Calculated properties

## B-tantalum(V) oxide, point defect Sn_{Ta}
DD-RSH-CAM results
nearest-neighbour Sn–O distance, charge state 0: 1.98 angstrom
off-center distance of the Sn dopant, charge state 0: 0.18 angstrom
nearest-neighbour Sn–O distance, charge state -1: 1.96 angstrom
off-center distance of the Sn dopant, charge state -1: 0.07 angstrom

## amorphous In-Zn-O with In:Zn = 5:1, O atom (bonded to 4 In at 2.08 to 2.32 Å), defect-free, melt-quenched sample 5
r2SCAN with semicore states results
remark: such values missed their lab check; a learned potential made the glass
¹⁷O QCC (C_Q): 2.59 MHz

## amorphous Ga-Zn-O with Ga:Zn = 1:2, O atom (bonded to 4 Zn; 3.13 Å from the defect) at an O vacancy (charge +2; the missing O was bonded to 1 Ga and 2 Zn; nearest metals Zn at 2.0 Å, Ga at 2.0 Å, Zn at 2.2 Å, Ga at 3.2 Å and Zn at 3.2 Å)
LAK on r2SCAN geometries results
remark: such values missed their lab check; a learned potential made the glass; includes a lasting rearrangement of the glass
¹⁷O QCC (C_Q): 2.89 MHz

## monoclinic hafnium dioxide, Cu_{i}-Al_{Hf} associate, charge +1, spin 1/2, about C1 symmetry, nucleus: O with 1 Al at 1.92 Å, 1 Cu at 1.95 Å and 2 Hf at 2.17 to 2.22 Å, 1.95 Å from the atom with the most spin
r2SCAN on HSE06 geometries results
remark: in a test radical the isotropic part was over 25% off the all-electron value
¹⁷O A_iso: -44.5 MHz
electron–nuclear dipolar coupling constant T for ¹⁷O (A∥ = A_iso + 2T): -17.4 MHz

## an O vacancy holding one H in amorphous In-W oxide (In:W = 5:1)
DD-PBE0 results
remark: a learned potential made the glass; not checked against measurements; single trapped electrons weren't searched, and may be lower in hybrids; some of its traps are shallow in r2SCAN, and may ionise in a larger cell
spread (1σ) of the +1/-1 defect transition level over sites: 0.19 eV
spread (1σ) of the +1/-1 defect transition level over sites, once any downhill hop has occurred in each charge state: 0.23 eV

## layer of adsorbed OH on Al-terminated D0₂₃-ZrAl3(110), supercell area of 1.47 nm²
rev-vdW-DF2 results
remark: not checked against measurements; the surface itself rearranges
integral formation energy per adsorbate at 10.2 nm⁻², H2O(g)/H2(g) references: -1.50 eV
integral formation energy per adsorbate at 12.2 nm⁻², H2O(g)/H2(g) references: -1.48 eV
integral formation energy per adsorbate at 14.3 nm⁻², H2O(g)/H2(g) references: -1.47 eV
integral formation energy per adsorbate at 16.3 nm⁻², H2O(g)/H2(g) references: -1.45 eV

## the aqueous cleavage of the Si-Si bond of SiF2-Si on an edge of a ten-atom cage cut from silicon and capped with H, as on a (100) face (a cluster model of silicon) by water (helped by H3PO4), 3 further explicit waters, etchant at 1 mol/L, associative path
PBE0-D3(BJ)/SMD//B3LYP-D4 results
remark: this method missed its lab check
maximum Gibbs energy rise from the reactants or any minimum to a later transition state at 25 °C: 80.5 kJ mol⁻¹
log10 of the Eyring rate constant per bond (s⁻¹) at 25 °C and 1 M etchant: -1.3

## gaseous GeBr2I2, name: dibromodiiodogermane
binary-encounter-Bethe (BEB) theory on G0W0 levels//ωB97X-D3(BJ) results
remark: not checked against measurements
total cross section for ionization by electron impact at 12 eV: 1.74 Å²
total cross section for ionization by electron impact at 15 eV: 5.96 Å²
total cross section for ionization by electron impact at 20 eV: 11.8 Å²
total cross section for ionization by electron impact at 30 eV: 18.6 Å²
total cross section for ionization by electron impact at 50 eV: 22.4 Å²
total cross section for ionization by electron impact at 70 eV: 22.2 Å²

## bilayer of GaSe-type Ga2SSe (S-Ga-Ga-Se from the bottom) on GaS midway between AbbA BccB and AbbA CaaC stacking, registry given bottom first, anions in caps, strained to a shared lattice constant a
r2SCAN+rVV10 results
remark: not checked against measurements
energy referenced to the AbbA BccB configuration: 14.27 meV per unit cell
interlayer separation measured between the facing planes of atoms: 3.289 angstrom
potential step (top vacuum minus bottom vacuum): 215.3 mV

## interstitial C near the interface of SiO2 on the polar faces of 4H-SiC (model 3), 0.6 Å into the amorphous SiO2 from interface 2, the C face, (000-1), of 4H-SiC against SiO2, bonded to 1 C + 1 O at charge +2, bonded to 1 C + 1 H + 2 Si at charge -2
HISS results
remark: one site in one model; includes a wider rearrangement of the stack; the defect moves or rebonds away from this site; the same calculation in HSE06 missed its lab check
E(0/-1) − EV in terms of the 4H-SiC valence band edge: 3.21 eV
E(-1/-2) − EV in terms of the 4H-SiC valence band edge: 3.62 eV

## the reaction SiH2I2* → SiHI2* + H* on Ni-terminated δ-Ni2Si(100) (axes b < a < c) precovered with 5.7 CO per nm², 1.05 nm² cell
r2SCAN+rVV10//rev-vdW-DF2 results
remark: the same calculation in rev-vdW-DF2 missed its lab check on clean surfaces' barriers; the layer rearranges into a higher form than its reference, and a lower one may exist; it may split as it lands; no saddle was found on the path
top of the proposed energy profile, referenced to the adsorbed reactant: 0.00 eV

## interstitial H near the interface of pseudomorphic Ge on Si(001), 5.8 Å into the Ge from interface 1, bonded to 2 Ge at charge +1, bonded to 1 Ge at charge -1
hybrid DFT (HSE06) results
remark: one site in one model; a charge may be bound only by the small cell; this method missed its lab check
defect effective U parameter centered on charge state 0: -0.49 eV

## CuCl(110) slab, reaction Cu* + Cl* + C2H6(g) → Cu(C2H5)* + HCl(g) at a top Cu atom (originally bonded to 3 Cl), 1.60 nm² supercell
rev-vdW-DF2//r2SCAN+rVV10 results
remark: not checked against measurements; the whole slab distorted, so it may not be the real surface
reaction energy of the ligand's uptake: 1.71 eV

## isolated Si adatom on Rh(100)
transition-state theory on RPBE with r2SCAN+rVV10's prefactor results
remark: the same calculation in r2SCAN+rVV10 missed its lab check on barriers; the prefactor is assumed, and may be tenfold off
exchange frequency per pathway with a surface atom at 25 °C: 0.12 s⁻¹
exchange frequency per pathway with a surface atom at 100 °C: 72 s⁻¹
exchange frequency per pathway with a surface atom at 250 °C: 110000 s⁻¹
exchange frequency per pathway with a surface atom at 400 °C: 6.2e+06 s⁻¹

## wurtzite ZnO in P63mc, Ag on Zn's site next to a vacancy of O, charge 0, spin 1/2, about Cs symmetry
DD-PBE0 on HSE06 geometries results
remark: this charge is never the stable one
integrated spin density summed over all Ag sites: 0.19 electrons
integrated spin density summed over all O sites: 0.38 electrons
integrated spin density summed over all Zn sites: 0.43 electrons

## ZrO2 (polar orthorhombic, No. 29) doped with Y and W on 6.25% and 3.12% of the cation sites respectively, fully relaxed, one Zr29Y2WO64 special quasirandom structure (SQS), single-domain, x_1 along the long axis and x_3 along P, with P referenced to fluorite
r2SCAN+rVV10 results
remark: not checked against measurements
piezo coefficient d33: -2.9 pm/V
piezo coefficient d31: -3.3 pm/V
piezo coefficient d32: -3.1 pm/V
piezo coefficient d15: -3.1 pm/V
piezo coefficient d24: 8.7 pm/V
d33,f piezo coefficient of a clamped thin film (c-axis direction): -4.85 pm/V

## amorphous Ga-Zn-O with Ga:Zn = 5:1, Ga atom (with a share of the trapped electrons; neighbours O at 1.90, 1.93 and 1.94 Å; nearest metal Ga at 2.63 Å; 1.68 Å from the defect) at an O vacancy (charge 0; the missing O was bonded to 3 Ga; nearest metals Ga at 1.6 Å, Ga at 1.7 Å, Ga at 2.3 Å, Ga at 3.2 Å and Ga at 3.3 Å)
LAK ΔSCF on r2SCAN geometries results
remark: not checked against measurements; a learned potential made the glass; includes a lasting rearrangement of the glass
Ga 2p core-level binding energy shift relative to the Ga average in the defect-free film: -0.25 eV

## ZrO2 (polar orthorhombic, No. 29) doped with Y and V on 3.12% and 3.12% of the cation sites respectively, σ = 0, one Zr30YVO64 SQS supercell, coherent polarization reversal with polar/spacer layer exchange
DFT (LDA) results
remark: the same calculation in r2SCAN+rVV10 missed its lab check; real films switch at far lower fields
Ec,int from the path's maximum slope, forward direction: 7.8 MV/cm
theoretical intrinsic coercivity from the steepest slope of the polarization-reversal path, backward: 8.2 MV/cm

## Al2O3 (amorphous, bare surface), surface Al atom (bonded to 3 O, and to Cl of the adsorbate; 0.2 Å below the adsorbate-free surface's top heavy atom) beside intact adsorbed AlCl3, adsorbate coverage of 0.90 per nm²
r2SCAN ΔSCF on r2SCAN+rVV10 geometries results
remark: its lab check passed, but had no case like this; one small patch, and a learned potential made the glass; partly dissociated, with a bond stretched by over 18%; its calibration, in a metal, may not carry over; a bond of the surface opens
EB(Al 2p3/2) (adsorbate-free surface E_vac = 0, calibrated to one experimental line): 80.47 eV

## a free-standing (001) film of 6 cation layers cut from polar orthorhombic (Pca21) Hf0.5Zr0.5O2, polar axis c, Hf and Zr in alternate planes, with 3 H2O taken up on each face per 26 Å² cell, faces named by its polarization as cut
r2SCAN+rVV10 results
remark: not checked against measurements; the film left that phase as it relaxed, and what it became depends on the search
deviation of the cation interplanar spacing d_1,2 from its bulk value (planes indexed from the surface with positive polarization charge): 9.8 %
deviation of the cation interplanar spacing d_2,3 from its bulk value (planes indexed from the surface with positive polarization charge): -7.5 %
deviation of the cation interplanar spacing d_3,4 from its bulk value (planes indexed from the surface with positive polarization charge): 11.1 %
deviation of the cation interplanar spacing d_4,5 from its bulk value (planes indexed from the surface with positive polarization charge): -7.4 %
deviation of the cation interplanar spacing d_5,6 from its bulk value (planes indexed from the surface with positive polarization charge): 9.8 %

## aqueous cleavage of the Sn-O bond of Sn(OH)3-OSn(OH)2CH3 (a cluster model of a tin-oxo resist) by water, microsolvated by 3 additional waters, hydrolysis in pure water
r2SCAN-D4/SMD//B3LYP-D4 results
remark: this method missed its lab check; includes the metal's uptake of water; the metal may hold too few waters; forms with a further bridge, which can be much lower, were left out
relative Gibbs energy of the post-reaction complex (25 °C, separated reactants as zero): -51.8 kJ mol⁻¹

## amorphous In-Ga-Zn oxide (In:Ga:Zn = 1:3:6), Ga atom (neighbours O at 1.82, 1.83 and 1.88 Å; H at 1.61 Å; nearest metal Zn at 2.91 Å; 1.61 Å from the defect) at an O vacancy holding two H (charge 0; as two H on metals; the missing O was bonded to 1 Ga and 3 Zn; nearest metals Ga at 1.6 Å, Zn at 2.1 Å, Zn at 2.2 Å, Zn at 2.7 Å and Zn at 3.4 Å)
HSE06 on r2SCAN geometries results
remark: such values missed their lab check; a learned potential made the glass
nuclear quadrupole coupling constant C_Q of ⁷¹Ga: 8.6 MHz
electric-field-gradient (EFG) asymmetry η: 0.22

## γ-InSe:P (R3m) with 6.25% of Se replaced by P (1.1 × 10^21 cm^-3), bulk layered, fixed cell of the undoped crystal (r2SCAN+rVV10), periodic neutral dopants, lower-half site (along z) with 3 In nearest neighbors, 3m site, SOC excluded
TASK on r2SCAN+rVV10 geometries results
remark: the same calculation in HSE06 missed its lab check; another form is close in energy, and other methods may prefer it
computed band gap change of the undoped host at the same hole concentration in a jellium background: 0.036 eV
blue shift of the absorption edge of the undoped host at the same hole concentration in jellium: 0.928 eV
optical effective mass for the same hole doping modelled by a uniform neutralising background instead of dopants: 0.699 m0
unscreened plasma energy of the undoped host at the same hole concentration with a jellium background: 1.45 eV

## anatase titanium(IV) oxide, point defect Co_{Ti}, charge +1, spin 1, about Cs symmetry, nucleus: Ti with 6 O at 1.94 to 2.00 Å, 3.01 Å from the atom with the most spin
hybrid DFT (HSE06) results
remark: hardly checked against measurements for such a metal; a lower, rearranged state exists
⁴⁷Ti principal hyperfine coupling constant (smallest in magnitude): -1.19 MHz
⁴⁷Ti hyperfine matrix eigenvalue with the second-largest absolute value: -1.30 MHz
largest-magnitude principal value of the ⁴⁷Ti hyperfine tensor: -1.80 MHz
core correction A1c to the isotropic ⁴⁷Ti HFCC: 0.01 MHz

## amorphous In-Zn-O with In:Zn = 1:2, O atom (bonded to 3 In; 3.84 Å from the defect) at interstitial H (charge -1; as H on metal; nearest metals Zn at 1.7 Å, Zn at 2.0 Å, In at 2.0 Å, In at 2.8 Å and Zn at 3.3 Å)
DFT (r2SCAN) results
remark: such values missed their lab check; a learned potential made the glass; it may ionize in a larger cell; usually not the lowest form at this charge
¹⁷O QCC (C_Q): 5.08 MHz
electric-field-gradient (EFG) asymmetry η: 0.28

## amorphous In-Ga-O with In:Ga = 3:1, In atom (bonded to 6 O at 2.11 to 2.27 Å), defect-free, melt-quenched sample 5
LAK on r2SCAN geometries results
remark: such values missed their lab check, which had only other elements; a learned potential made the glass
quadrupole coupling constant C_Q of ¹¹⁵In: 150 MHz

## amorphous Ga-Zn oxide (Ga:Zn = 2:1), Ga atom (bonded to 4 O; to 5 O without the defect; 2.18 Å from the defect) at an O vacancy (charge +2; the missing O was bonded to 2 Ga and 1 Zn; nearest metals Zn at 1.7 Å, Ga at 2.2 Å, Ga at 2.6 Å, Ga at 3.1 Å and Zn at 3.1 Å)
DFT (r2SCAN) results
remark: not checked against measurements; a learned potential made the glass; includes a lasting rearrangement of the glass; without the cell's charged background, about 0.2 eV higher per unit of positive charge; with the core hole its sign may differ
initial-state Ga 1s core-level binding energy shift relative to the Ga average in the defect-free film: -0.20 eV
Ga 1s binding energy shift without final-state effects, relative to the same atom in the absence of the defect: 0.04 eV

## N vacancy with added 2 H near the interface of pseudomorphic Al0.25Ga0.75N on GaN(0001), 1.6 Å inside GaN from interface 1, Al0.25Ga0.75N/GaN on the (0001) Ga face
DFT (r2SCAN) results
remark: one site in one model; the passivant doesn't stay bonded at the defect; its depth differs with its charge; the same calculation in HSE06 missed its lab check
Fermi level position above the GaN VBM where the stable charge state changes between +3 and +1: 0.42 eV

## HfO2 in the tetragonal P42/nmc phase with Se at an anion-site fraction of 1.56%, supercell of Hf32O63Se, σij = 0 for all components
DFT (LDA) results
remark: the same calculation in r2SCAN+rVV10 missed its lab check; the tetragonal cell is distorted, and is tetragonal only on average
energy above the polar orthorhombic phase (Pca2_1): 70.2 meV per formula unit

## TiN (titanium(III) nitride) in Fm-3m, cubic, point defect Sc_{Ti}
RPBE on r2SCAN geometries results
remark: not checked against measurements
solution energy of Sc relative to bulk Sc and bulk Ti: -0.29 eV

## Be-substituted ZnO in the layered hexagonal phase, kept flat, with Be at 25% cation-site occupancy, εxx = εyy = +3% referred to the wurtzite phase's (0001) plane, one SQS realization, Zn36Be12O48
DFT (LDA) results
remark: not checked against measurements
total energy relative to the wurtzite-structure film: 172.4 meV per formula unit

## 4H-carborundum, point defect Fe_{Si}, 4H, Si(h) site, charge state +2, 2 unpaired electrons, free-carrier scattering neglected, defect concentration 1×10²⁰ cm⁻³
r2SCAN + T-matrix and Boltzmann transport results
remark: this method missed its lab check on dopants that give free carriers; leaves out scattering by the defect's spin or reorientation
mean phonon-defect scattering rate τ⁻¹ at 2 THz from the mass perturbation VM alone: 0.076 ns⁻¹
mean phonon-defect scattering rate τ⁻¹ at 3 THz from the mass perturbation VM alone: 0.44 ns⁻¹
mean phonon-defect scattering rate τ⁻¹ at 4 THz from the mass perturbation VM alone: 1.8 ns⁻¹
mean phonon-defect scattering rate τ⁻¹ at 6 THz from the mass perturbation VM alone: 22 ns⁻¹
mean phonon-defect scattering rate τ⁻¹ at 8 THz from the mass perturbation VM alone: 100 ns⁻¹
mean phonon-defect scattering rate τ⁻¹ at 12 THz from the mass perturbation VM alone: 46 ns⁻¹